Calculated properties

[r²SCAN] CrNi₂Pt (space group I4̄m2): wavelength (dip in reflectance) = 630 nm, reflectance (dip in reflectance) = 62 %
[r²SCAN] Sc₆SbS₅ (space group C2/m): wavelength (dip in reflectance) = 540 nm, reflectance (dip in reflectance) = 20 %
[r²SCAN] Ni₄RuAl₅ (space group P4/mmm): wavelength (dip in reflectance) = 600 nm, reflectance (dip in reflectance) = 44 %
[r²SCAN] Ca₂Zn₃Al (space group Cm): wavelength (dip in reflectance) = 700 nm, reflectance (dip in reflectance) = 62 %
[r²SCAN] BaNiGa (space group P213): wavelength (dip in reflectance) = 420 nm, reflectance (dip in reflectance) = 38 %
[r²SCAN] Sc4IrZn (space group F-43m): wavelength (dip in reflectance) = 400 nm, reflectance (dip in reflectance) = 41 %
[r²SCAN] Y₄PdZn (space group F4̄3m): wavelength (dip in reflectance) = 600 nm, reflectance (dip in reflectance) = 53 %
[r²SCAN] AgMn2S4 (space group Fd-3m): wavelength (dip in reflectance) = 590 nm, reflectance (dip in reflectance) = 26 %
[r²SCAN] BaZnGaAl₂ (space group I4mm): wavelength (dip in reflectance) = 460 nm, reflectance (dip in reflectance) = 56 %
[r²SCAN] La₂Ru₅B₄ (space group Fmmm): wavelength (dip in reflectance) = 550 nm, reflectance (dip in reflectance) = 43 %
[r²SCAN] Sc₆GeTe₃S₂ (space group C2/m): wavelength (dip in reflectance) = 450 nm, reflectance (dip in reflectance) = 31 %
[r²SCAN] Sc₂Ni₃Si (space group R3̄m): wavelength (dip in reflectance) = 400 nm, reflectance (dip in reflectance) = 42 %